Simulation summary

crystal	case	method	remark	d_min(O–Zr) [Å]	length of the longest oxygen–zirconium bond [Å]	O–Si bond length to the adsorbate [Å]
(-111)-oriented monoclinic ZrO2 after surface hydroxylation (4.5 × 10¹⁴ OH/cm² in bridging sites)	surface O atom (bonded to 2 Zr, and to Si of the adsorbate; 0.3 Å below the adsorbate-free surface's top heavy atom) beside the adsorbed product of the step O-H* + SiMe3(NMe2) → O-SiMe3* + HNMe2, adsorbed at a surface density of 0.75 × 10¹⁴ per cm²	r2SCAN+rVV10	the product may have lower forms	2.19	2.24	1.65